First-principles data

Crystal  Space group  System  Functional  Remark  Result
IrK2Cl2Br4 (001)  C2/m, monoclinic  slab thickness = 11.7 Å  MGGAC  -  ionisation energy 6.53 eV
magnesium cyanamide (11-20)  R-3m, rhombohedral  slab thickness = 4.9 Å  SCAN  doubtful: it includes the strain energy of another functional's geometry  surface energy 0.87 J/m^2
Rb2Al2Se3S  P1  -  DFT-r2SCAN  -  mean atomic volume 31.2 Å³ per atom
Sr3LaRuZnO8  Amm2  -  DFT-r2SCAN  -  enthalpy of formation -2.62 eV atom⁻¹